Simulation summary

* BiB2AsO6 (space group R3): HSE06 net magnetization 0.00 μB per atom
* MnBaAsF (space group P4/nmm): r2SCAN calculated band gap 1.30 eV